First-principles data

crystal  functional  remark  result  experiment
GaSb/AlSb heterojunction, (001) orientation, at the in-plane lattice constant of In0.75Ga0.25As  HSE06 with spin–orbit coupling  -  conduction band discontinuity ΔEc (positive if higher in AlSb) 0.0895 eV; valence band discontinuity ΔEv (positive if higher in GaSb) 0.458 eV; computed Eg(GaSb) 0.690 eV; computed Eg(AlSb) 1.24 eV  the interface of GaSb with AlSb: conduction band offset = 0.51 eV (in size, (100) face, AlSb on GaSb(100), photoemission), valence band offset = 0.4 eV (in size)
KTaO3/SrTiO3 heterojunction, (001) orientation, at the in-plane lattice constant of Ba0.5Ca0.5TiO3  a dielectric-dependent hybrid with spin–orbit coupling  this method failed a lab check: barrier for electrons  conduction band discontinuity ΔEc (positive if higher in SrTiO3) 0.110 eV  -
Si0.75Ge0.25/Si0.9375Ge0.0625 on Ge(001)  HSE06 with spin–orbit coupling  -  conduction band discontinuity ΔEc (positive if higher in Si0.9375Ge0.0625) -0.151 eV; valence band discontinuity ΔEv (positive if higher in Si0.75Ge0.25) 0.0824 eV; computed Eg(Si0.75Ge0.25) 0.537 eV; computed Eg(Si0.9375Ge0.0625) 0.468 eV  -
Al0.6875In0.3125N/AlN heterojunction, (0001) orientation, at the in-plane lattice constant of Al0.0625Ga0.9375N  HSE06 with spin–orbit coupling  -  conduction band discontinuity ΔEc (positive if higher in AlN) 1.64 eV; computed Eg(In0.3125Al0.6875N) 2.90 eV; computed Eg(AlN) 5.11 eV  -
MgS/In0.6875Ga0.3125As0.1875P0.8125 heterojunction, (110) orientation, at the in-plane lattice constant of GaAs  HSE06 with spin–orbit coupling  this method failed a lab check: barrier for electrons  conduction band discontinuity ΔEc (positive if higher in In0.6875Ga0.3125As0.1875P0.8125) -0.665 eV  -
InP/CdTe0.125S0.875 heterojunction, (110) orientation, at the in-plane lattice constant of InP  HSE06 with spin–orbit coupling  this method failed a lab check: barrier for electrons  conduction band discontinuity ΔEc (positive if higher in CdTe0.125S0.875) -0.176 eV  -
GaAs/AlAs0.6875P0.3125 on GaAs(110)  HSE06 with spin–orbit coupling  -  conduction band discontinuity ΔEc (positive if higher in AlAs0.6875P0.3125) -0.00755 eV; valence band discontinuity ΔEv (positive if higher in GaAs) 0.686 eV; computed Eg(GaAs) 1.30 eV; computed Eg(AlAs0.6875P0.3125) 1.98 eV  -
GaSb0.75As0.25/Al0.4375Ga0.5625As0.25Sb0.75 heterojunction, (001) orientation, at the in-plane lattice constant of InP  HSE06 with spin–orbit coupling  -  conduction band discontinuity ΔEc (positive if higher in Al0.4375Ga0.5625As0.25Sb0.75) 0.336 eV; valence band discontinuity ΔEv (positive if higher in GaSb0.75As0.25) 0.185 eV; computed Eg(GaAs0.25Sb0.75) 0.634 eV; computed Eg(Al0.4375Ga0.5625As0.25Sb0.75) 1.15 eV  -
AlP/AlAs heterojunction, (001) orientation, at the in-plane lattice constant of AlAs0.375P0.625  HSE06 with spin–orbit coupling  -  conduction band discontinuity ΔEc (positive if higher in AlAs) 0.252 eV; valence band discontinuity ΔEv (positive if higher in AlP) -0.561 eV; computed Eg(AlP) 2.10 eV; computed Eg(AlAs) 1.79 eV  -
In0.1875Al0.0625Ga0.75As/Al0.375Ga0.625As0.75Sb0.25 on GaAs(001)  HSE06 with spin–orbit coupling  -  conduction band discontinuity ΔEc (positive if higher in Al0.375Ga0.625As0.75Sb0.25) 0.472 eV; valence band discontinuity ΔEv (positive if higher in In0.1875Al0.0625Ga0.75As) -0.181 eV; computed Eg(In0.1875Al0.0625Ga0.75As) 1.12 eV; computed Eg(Al0.375Ga0.625As0.75Sb0.25) 1.41 eV  -
Ge/Si0.71875Ge0.15625Sn0.125 on Si0.1875Ge0.8125(110)  HSE06 with spin–orbit coupling  -  conduction band discontinuity ΔEc (positive if higher in Si0.71875Ge0.15625Sn0.125) -0.260 eV; valence band discontinuity ΔEv (positive if higher in Ge) 0.417 eV; computed Eg(Ge) 0.662 eV; computed Eg(Si0.71875Ge0.15625Sn0.125) 0.819 eV  -
CdTe/Hg0.6875Zn0.0625Cd0.25Te heterojunction, (001) orientation, at the in-plane lattice constant of CdTe  HSE06 with spin–orbit coupling  -  conduction band discontinuity ΔEc (positive if higher in Hg0.6875Zn0.0625Cd0.25Te) -0.797 eV; valence band discontinuity ΔEv (positive if higher in CdTe) -0.341 eV; computed Eg(CdTe) 1.27 eV; computed Eg(Hg0.6875Zn0.0625Cd0.25Te) 0.129 eV  -
CdTe0.625S0.375/Mg0.0625Cd0.9375Te heterojunction, (001) orientation, at the in-plane lattice constant of Mg0.0625Cd0.9375Te  HSE06 with spin–orbit coupling  -  conduction band discontinuity ΔEc (positive if higher in Mg0.0625Cd0.9375Te) 0.348 eV; valence band discontinuity ΔEv (positive if higher in CdTe0.625S0.375) -0.0822 eV; computed Eg(CdS0.375Te0.625) 1.10 eV; computed Eg(Cd0.9375Mg0.0625Te) 1.36 eV  -
LaInO3/BaSnO3 heterojunction, (001) orientation, at the in-plane lattice constant of PrScO3  a dielectric-dependent hybrid with spin–orbit coupling  this method failed a lab check: barrier for electrons  conduction band discontinuity ΔEc (positive if higher in BaSnO3) -2.20 eV  the interface of BaSnO3 with LaInO3 (perovskite): conduction band offset = 1.6 eV (in size, approximate)
Ga0.8125In0.1875As/Ga0.4375In0.5625As heterojunction, (001) orientation, at the in-plane lattice constant of InP  HSE06 with spin–orbit coupling  -  conduction band discontinuity ΔEc (positive if higher in Ga0.4375In0.5625As) -0.116 eV; valence band discontinuity ΔEv (positive if higher in Ga0.8125In0.1875As) 0.0907 eV; computed Eg(In0.1875Ga0.8125As) 0.626 eV; computed Eg(In0.5625Ga0.4375As) 0.601 eV  -
β-Ga0.75Al1.25O3/β-Ga1.5Al0.5O3 heterojunction, (010) orientation, at the in-plane lattice constant of β-AlGaO3  a dielectric-dependent hybrid with spin–orbit coupling  -  conduction band discontinuity ΔEc (positive if higher in β-Ga1.5Al0.5O3) -0.858 eV; computed Eg(β-Ga0.75Al1.25O3) 6.67 eV; computed Eg(β-Ga1.5Al0.5O3) 5.67 eV  -
Y0.5La0.5ScO3/KNbO3 heterojunction, (001) orientation, at the in-plane lattice constant of SrTiO3  a dielectric-dependent hybrid with spin–orbit coupling  this method failed a lab check: barrier for electrons  conduction band discontinuity ΔEc (positive if higher in KNbO3) -3.46 eV  -
Ga0.125In0.875As/In0.8125Al0.1875As0.3125P0.6875 heterojunction, (001) orientation, at the in-plane lattice constant of InP  HSE06 with spin–orbit coupling  -  conduction band discontinuity ΔEc (positive if higher in In0.8125Al0.1875As0.3125P0.6875) 0.559 eV; valence band discontinuity ΔEv (positive if higher in Ga0.125In0.875As) 0.484 eV; computed Eg(In0.875Ga0.125As) 0.369 eV; computed Eg(In0.8125Al0.1875As0.3125P0.6875) 1.41 eV  -
GaSb/Hg0.125Cd0.3125Mg0.5625Se heterojunction, (110) orientation, at the in-plane lattice constant of GaSb  HSE06 with spin–orbit coupling  this method failed a lab check: barrier for electrons  conduction band discontinuity ΔEc (positive if higher in Hg0.125Cd0.3125Mg0.5625Se) -0.438 eV  -
InAs/GaSb0.9375As0.0625 heterojunction, (001) orientation, at the in-plane lattice constant of InAs0.3125P0.6875  HSE06 with spin–orbit coupling  -  conduction band discontinuity ΔEc (positive if higher in GaSb0.9375As0.0625) 0.955 eV; valence band discontinuity ΔEv (positive if higher in InAs) -0.615 eV; computed Eg(InAs) 0.318 eV; computed Eg(GaAs0.0625Sb0.9375) 0.658 eV  -
Y0.5La0.5ScO3/PbSnO3 heterojunction, (001) orientation, at the in-plane lattice constant of BaTiO3  a dielectric-dependent hybrid with spin–orbit coupling  this method failed a lab check: barrier for electrons  conduction band discontinuity ΔEc (positive if higher in PbSnO3) -2.74 eV  -
Ge/Ge0.8125Si0.1875 heterojunction, (110) orientation, at the in-plane lattice constant of Ge  HSE06 with spin–orbit coupling  -  conduction band discontinuity ΔEc (positive if higher in Ge0.8125Si0.1875) -0.0407 eV; valence band discontinuity ΔEv (positive if higher in Ge) 0.129 eV; computed Eg(Ge) 0.716 eV; computed Eg(Si0.1875Ge0.8125) 0.804 eV  -
β-AlGaO3/β-Al0.25Ga1.75O3 on β-AlGaO3(−201)  a dielectric-dependent hybrid with spin–orbit coupling  -  conduction band discontinuity ΔEc (positive if higher in β-Al0.25Ga1.75O3) -0.676 eV; computed Eg(β-AlGaO3) 6.33 eV; computed Eg(β-Al0.25Ga1.75O3) 5.46 eV  -
InAs/In0.8125Al0.1875As0.6875P0.3125 heterojunction, (001) orientation, at the in-plane lattice constant of InP  HSE06 with spin–orbit coupling  -  conduction band discontinuity ΔEc (positive if higher in In0.8125Al0.1875As0.6875P0.3125) 0.413 eV; valence band discontinuity ΔEv (positive if higher in InAs) 0.310 eV; computed Eg(InAs) 0.319 eV; computed Eg(In0.8125Al0.1875As0.6875P0.3125) 1.04 eV  -
GaN/Ga0.75Al0.25N heterojunction, (10−10) orientation, at the in-plane lattice constant of GaN  HSE06 with spin–orbit coupling  -  conduction band discontinuity ΔEc (positive if higher in Ga0.75Al0.25N) 0.243 eV; computed Eg(GaN) 3.22 eV; computed Eg(Al0.25Ga0.75N) 3.62 eV  the interface of GaN with Al0.25Ga0.75N: conduction band offset = 0.36 eV (in size)
In0.3125Al0.4375Ga0.25P/GaAs heterojunction, (001) orientation, at the in-plane lattice constant of GaAs  HSE06 with spin–orbit coupling  -  conduction band discontinuity ΔEc (positive if higher in GaAs) -0.0756 eV; valence band discontinuity ΔEv (positive if higher in In0.3125Al0.4375Ga0.25P) -0.678 eV; computed Eg(In0.3125Al0.4375Ga0.25P) 2.06 eV; computed Eg(GaAs) 1.30 eV  -
GaP0.6875As0.3125/GaP0.875As0.125 heterojunction, (001) orientation, at the in-plane lattice constant of GaP0.875As0.125  HSE06 with spin–orbit coupling  -  conduction band discontinuity ΔEc (positive if higher in GaP0.875As0.125) 0.00145 eV; valence band discontinuity ΔEv (positive if higher in GaP0.6875As0.3125) 0.152 eV; computed Eg(GaAs0.3125P0.6875) 2.00 eV; computed Eg(GaAs0.125P0.875) 2.15 eV  -
ZnTe/MgTe0.5625Se0.4375 heterojunction, (001) orientation, at the in-plane lattice constant of ZnTe  HSE06 with spin–orbit coupling  -  conduction band discontinuity ΔEc (positive if higher in MgTe0.5625Se0.4375) -0.0844 eV; valence band discontinuity ΔEv (positive if higher in ZnTe) 0.886 eV; computed Eg(ZnTe) 1.99 eV; computed Eg(MgSe0.4375Te0.5625) 2.79 eV  -
In0.25Ga0.75As/In0.375Al0.4375Ga0.1875As on In0.25Al0.75As(001)  HSE06 with spin–orbit coupling  -  conduction band discontinuity ΔEc (positive if higher in In0.375Al0.4375Ga0.1875As) 0.356 eV; valence band discontinuity ΔEv (positive if higher in In0.25Ga0.75As) 0.209 eV; computed Eg(In0.25Ga0.75As) 0.860 eV; computed Eg(In0.375Al0.4375Ga0.1875As) 1.43 eV  -
MgS0.9375Te0.0625/Zn0.0625Cd0.9375S on GaAs(001)  HSE06 with spin–orbit coupling  -  conduction band discontinuity ΔEc (positive if higher in Zn0.0625Cd0.9375S) -1.40 eV; valence band discontinuity ΔEv (positive if higher in MgS0.9375Te0.0625) -0.133 eV; computed Eg(MgS0.9375Te0.0625) 3.63 eV; computed Eg(Zn0.0625Cd0.9375S) 2.10 eV  -
GaSb0.1875P0.8125/In0.1875Al0.6875Ga0.125As0.75P0.25 heterojunction, (001) orientation, at the in-plane lattice constant of GaAs  HSE06 with spin–orbit coupling  -  conduction band discontinuity ΔEc (positive if higher in In0.1875Al0.6875Ga0.125As0.75P0.25) -0.00123 eV; valence band discontinuity ΔEv (positive if higher in GaSb0.1875P0.8125) 0.479 eV; computed Eg(GaP0.8125Sb0.1875) 1.46 eV; computed Eg(In0.1875Al0.6875Ga0.125As0.75P0.25) 1.94 eV  -
LaAl0.75Sc0.25O3/AgSbO3 on LaAl0.75Sc0.25O3(001)  a dielectric-dependent hybrid with spin–orbit coupling  this method failed a lab check: barrier for electrons  conduction band discontinuity ΔEc (positive if higher in AgSbO3) -4.13 eV  -